First-principles data

Compound; Space group; System; Theory; Result
triclinic BaLaZnNbO6; P1, #1; -; HSE06; ΘD (elastic) 423.6 K
monoclinic Ba2CaSnSe4; P2/m, #10; -; PET-MAD-S 1.6 (machine-learned potential); volume per atom 31.4 A^3/atom
rhombohedral Ba2LaNbO6; R-3, #148; +1.6% biaxial strain in the (0001) plane, other dimensions held; r2SCAN; "mean nearest-neighbour distance 2.209 Å; shortest Nb–neighbor distance in the first coordination shell 2.019 Å; longest Nb bond length in the first coordination shell 2.019 Å"
monoclinic MgCdNb2S7; C2, #5; -; WC; ΔHf -0.90 eV/atom